According to r2SCAN, monoclinic EuZn2Sn2 (P2_1/m, no. 11) has a d(log moment)/d(log volume) of 0.00 and a bulk modulus −V(∂P/∂V) of 55.7 GPa. According to r2SCAN, orthorhombic ScMo3B4 (Amm2, no. 38) has a Bader volume averaged over Sc sites of 8.8 Å³, a Bader volume averaged over Mo sites of 13.6 Å³ and a Bader volume averaged over B sites of 9.0 Å³. According to r2SCAN, trigonal Ba3In2Ga2Ge4 (P-3m1, no. 164) has a volume of 28 Å³ per atom. At the r²SCAN+rVV10 level, Ca2BrClF2 (P4mm) shows a magnitude of CQ(Cl) of 8.72 MHz, a highest-frequency Cl NQR line of 4.36 MHz, a Vzz at the F nucleus of 0.65 ×10²¹ V/m² and an asymmetry parameter of the electric field gradient at F of 0.63. According to r²SCAN+rVV10, La3ScSb5 (P63/mcm) has an interband ε2 at 0.5 eV of 25, an interband ε2 at 0.75 eV of 13, an interband ε2 at 1 eV of 7.2, an interband ε2 at 1.25 eV of 8.6, an interband ε2 at 1.5 eV of 14 and an interband ε2 at 2 eV of 17. According to r2SCAN, LaNiGa (Pnma) has a Vzz at the La nucleus of -7.65 ×10²¹ V/m², an asymmetry parameter of the electric field gradient at La of 0.92, a magnitude of CQ(La) of 38.1 MHz, a highest-frequency La NQR line of 7.43 MHz, a Vzz at the Ni nucleus of 1.71 ×10²¹ V/m² and an asymmetry parameter of the electric field gradient at Ni of 0.18. According to r2SCAN, tetragonal TaVAl2 (P4/mmm, no. 123) has a NN Al–Al separation of 2.74 Å and a NN Ta–V separation of 2.74 Å. At the HSE06 level, rhombohedral EuZr4S8 (R-3m, no. 166) shows a calculated E_gap of 0.0 eV.